Relaxed structures from a DFT study of these cases:
- Mg in place of one Sc atom in the top plane of the Sc-terminated ScSi(010) surface; axes c < a < b
- Mg in place of one Sc atom 2.6 Å below the Sc-terminated ScSi(010) surface; axes c < a < b
- Mg in place of one Sc atom 4.8 Å below the Sc-terminated ScSi(010) surface; axes c < a < b

They can include metastable forms, forms that only their symmetry keeps from distorting, and reference structures, such as a clean host or a free molecule. Many lattices were held, and may come from another functional. Learned potentials proposed many of the starting structures, and made any amorphous part.

A slab (1 Mg, 23 Sc and 24 Si atoms), relaxed in rev-vdW-DF2 with the first 16 atoms held:
48
Lattice="7.9506 0 0 -3.9753 7.3165 0 0 0 26.1" pbc="T T F"
Sc 1.988 2.744 5.5
Sc 5.963 2.744 5.5
Sc -1.988 6.402 5.5
Sc 1.988 6.402 5.5
Si 0 0.915 6.062
Si 3.975 0.915 6.062
Si 0 4.573 6.062
Si 3.975 4.573 6.062
Si 0 2.744 7.682
Si 3.975 2.744 7.682
Si 0 6.402 7.682
Si 3.975 6.402 7.682
Sc 1.988 0.915 8.244
Sc 5.963 0.915 8.244
Sc -1.988 4.573 8.244
Sc 1.988 4.573 8.244
Sc -0.001 2.744 10.43
Sc 3.973 2.745 10.43
Sc -0.003 6.401 10.43
Sc 3.974 6.401 10.43
Si 1.986 0.915 10.999
Si 5.961 0.915 11
Si -1.99 4.572 10.998
Si 1.985 4.573 10.998
Si 1.985 2.745 12.611
Si 5.96 2.745 12.608
Si -1.99 6.402 12.611
Si 1.985 6.401 12.609
Sc -0.003 0.915 13.182
Sc 3.973 0.915 13.182
Sc -0.003 4.573 13.175
Sc 3.972 4.573 13.175
Sc 1.983 2.74 15.375
Sc 5.959 2.746 15.366
Sc -1.992 6.408 15.375
Sc 1.983 6.403 15.366
Si -0.017 0.916 15.925
Si 3.983 0.916 15.926
Si -0.005 4.575 15.909
Si 3.971 4.575 15.909
Si -0.028 2.761 17.588
Si 3.995 2.761 17.588
Si 0.02 6.388 17.589
Si 3.947 6.387 17.589
Mg 1.983 0.916 17.954
Sc 5.959 0.916 18.017
Sc 1.983 4.539 18.017
Sc -1.992 4.609 18.017

A slab (1 Mg, 23 Sc and 24 Si atoms), relaxed in rev-vdW-DF2 with the first 16 atoms held:
48
Lattice="7.9506 0 0 -3.9753 7.3165 0 0 0 26.1" pbc="T T F"
Sc 1.988 2.744 5.5
Sc 5.963 2.744 5.5
Sc -1.988 6.402 5.5
Sc 1.988 6.402 5.5
Si 0 0.915 6.062
Si 3.975 0.915 6.062
Si 0 4.573 6.062
Si 3.975 4.573 6.062
Si 0 2.744 7.682
Si 3.975 2.744 7.682
Si 0 6.402 7.682
Si 3.975 6.402 7.682
Sc 1.988 0.915 8.244
Sc 5.963 0.915 8.244
Sc -1.988 4.573 8.244
Sc 1.988 4.573 8.244
Sc -0.003 2.743 10.426
Sc 3.974 2.743 10.426
Sc -0.002 6.401 10.439
Sc 3.973 6.401 10.439
Si 1.985 0.9 10.987
Si 5.961 0.916 11.002
Si -1.99 4.57 11.001
Si 1.985 4.586 10.987
Si 1.985 2.743 12.544
Si 5.96 2.743 12.609
Si -1.99 6.407 12.625
Si 1.985 6.395 12.625
Sc -0.006 0.918 13.183
Sc 3.975 0.918 13.183
Sc -0.006 4.568 13.184
Sc 3.975 4.568 13.183
Mg 1.982 2.741 15.252
Sc 5.957 2.741 15.362
Sc -1.993 6.413 15.376
Sc 1.982 6.387 15.376
Si -0.02 0.911 15.942
Si 3.984 0.91 15.942
Si -0.02 4.572 15.942
Si 3.984 4.572 15.942
Si -0.011 2.741 17.625
Si 3.975 2.74 17.625
Si -0.006 6.4 17.618
Si 3.969 6.4 17.618
Sc 1.982 0.936 17.956
Sc 5.957 0.918 18.019
Sc 1.982 4.546 17.956
Sc -1.994 4.564 18.019

A slab (1 Mg, 23 Sc and 24 Si atoms), relaxed in rev-vdW-DF2 with the first 16 atoms held:
48
Lattice="7.9506 0 0 -3.9753 7.3165 0 0 0 26.1" pbc="T T F"
Sc 1.988 2.744 5.5
Sc 5.963 2.744 5.5
Sc -1.988 6.402 5.5
Sc 1.988 6.402 5.5
Si 0 0.915 6.062
Si 3.975 0.915 6.062
Si 0 4.573 6.062
Si 3.975 4.573 6.062
Si 0 2.744 7.682
Si 3.975 2.744 7.682
Si 0 6.402 7.682
Si 3.975 6.402 7.682
Sc 1.988 0.915 8.244
Sc 5.963 0.915 8.244
Sc -1.988 4.573 8.244
Sc 1.988 4.573 8.244
Sc -0.002 2.763 10.444
Sc 3.974 2.751 10.425
Sc -0.002 6.383 10.444
Sc 3.973 6.395 10.425
Si 1.986 0.915 10.991
Si 5.961 0.915 10.991
Si -1.997 4.573 10.978
Si 1.993 4.573 10.978
Si 1.998 2.74 12.591
Si 5.949 2.74 12.591
Si -2.002 6.406 12.591
Si 1.998 6.406 12.591
Sc -0.002 0.927 13.173
Sc 3.973 0.903 13.173
Mg -0.002 4.573 13.248
Sc 3.973 4.573 13.186
Sc 1.983 2.746 15.361
Sc 5.96 2.746 15.36
Sc -1.991 6.399 15.361
Sc 1.983 6.399 15.361
Si -0.004 0.922 15.908
Si 3.971 0.906 15.908
Si 3.971 4.573 15.918
Si -0.004 4.573 15.978
Si -0.005 2.734 17.613
Si 3.971 2.742 17.595
Si -0.004 6.411 17.614
Si 3.971 6.403 17.596
Sc 1.983 0.914 17.98
Sc 5.959 0.914 17.981
Sc -1.996 4.573 17.991
Sc 1.987 4.572 17.991
